DFT results

Formula; Symmetry; System; Theory; Result
MgZn₂In₂O₆; R3m; +1% biaxial strain in the (11-20) plane; DFT (PBEsol); lowest zone-center optical phonon frequency (negative if imaginary) 54.07 cm⁻¹
ZnMoO4; P2/c; -4.5% biaxial strain in the (100) plane, other dimensions held; DFT (PBEsol); lowest zone-center optical phonon frequency (negative if imaginary) 121.7 cm⁻¹
Ti3MoRh2; P4/mmm; -; DFT (PBEsol); "lowest zone-center optical phonon frequency (negative if imaginary) 89.07 cm⁻¹; e-ph resistivity at room temperature (I ∥ ab) 25.22 micro-ohm cm; phonon resistivity ρ_ph parallel to c at room temperature 41.85 micro-ohm cm; λ 0.425; conduction-electron mean free path at room temperature 5.422 nm"
LaVO₄; I4₁/a; -; HSE06 hybrid DFT; lowest zone-center optical phonon frequency (negative if imaginary) 107.0 cm⁻¹